First-principles data

Calculations on NaTl₂AlF₆ (Fm3̄m) with DFT-PBEsol yield an E_form of -2.74 eV per atom.

With DFT-PBEsol, we obtain for W₅Ru₃ (Pm) a density of states within about 0.2 eV of the Fermi energy of 0.826 states/eV per atom, a VRH shear modulus G of 104.4 GPa, an E_VRH of 282.4 GPa, a Poisson's ratio from the Hill-averaged bulk and shear moduli of 0.353, a speed of sound (longitudinal, polycrystalline) of 5.216 km/s and a S-wave velocity of the polycrystalline material of 2.488 km/s.

Calculations on Hf₃ZrC (Pm3̄m) with SCAN yield a V/N of 18.8 A^3/atom.

Calculations on Sc₂AsTe (R3̄m) with DFT-PBEsol yield a phonon-limited in-plane resistivity ρ_ab at 300 K of 18.15 uOhm cm, a ρ_c (phonon-limited, 300 K) of 42.27 uOhm cm, an electron-phonon coupling constant λ of 0.247 and a mean free path of electrons at 300 K of 8.085 nm.

Calculations on half-Heusler LiAlSn with PET-MAD-S 1.6 (machine-learned potential) yield a frequency of the lowest Γ-point optical mode (negative values denote imaginary frequencies) of 261.1 cm-1.

Calculations on SnVTe₄ (P6̄m2) with optB86b-vdW yield a V/N of 28.1 A^3/atom.

Calculations on SrCaRhGa (R3m) with DFT-PBEsol yield a density of states within about 0.2 eV of the Fermi energy of 0.728 states/eV per atom, a mean Fermi speed of 4.274 10⁵ m/s, a VRH shear modulus G of 9.10 GPa, an E_VRH of 24.80 GPa, a C11 of 68.11 GPa and a C12 of 48.02 GPa.

Calculations on Ca₄NiPt₃Ga₂ (Cm) with DFT-r2SCAN yield a volumetric mass density of 7.582 g cm⁻³, an average nearest-neighbor distance ⟨d_NN⟩ of 2.696 Å, a lattice parameter a of 6.961 Å, a length of lattice vector b of 8.894 Å, a c lattice constant of 6.954 Å and a conventional unit cell angle β of 106.3 deg.

With DD-RSH-CAM, we obtain for SrMgZn₂F₈ (Cmmm) a theoretical E_g of 11.60 eV.

With PBEsol+SOC, we obtain for MnCo₅P (P4/mmm) a net magnetization of 0.29 μB/atom.

With DFT-PBEsol, we obtain for MgCdZn₂Te₂Se₂ (C2) an E_form of -0.62 eV per atom.

Calculations on Rh₄As₄Se₃S (R3) with DFT-r2SCAN yield an E_form of -0.68 eV per atom.

Calculations on In₄AlSb₃P₂ (Cm) ((001)-plane biaxial strain: +0.5%) with DFT-r2SCAN yield a V/N of 30.1 A^3/atom.

With PET-OMAD-S (machine-learned potential), we obtain for Sc₆Sn₂SiTe₃ (C2/m) (P = 1.5 GPa) a frequency of the lowest Γ-point optical mode (negative values denote imaginary frequencies) of 62.43 cm-1.

With HSE12, we obtain for MgHgS₂ (P3m1) an electron effective mass of 0.18 m_0.

With MACE-MPA-0 (machine-learned potential), we obtain for Pd₅Sn (R32) a C44 of 30.35 GPa, a Poisson's ratio from the Hill-averaged bulk and shear moduli of 0.385, a speed of sound (longitudinal, polycrystalline) of 4.210 km/s, a S-wave velocity of the polycrystalline material of 1.824 km/s and a Debye temperature (elastic) of 242.4 K.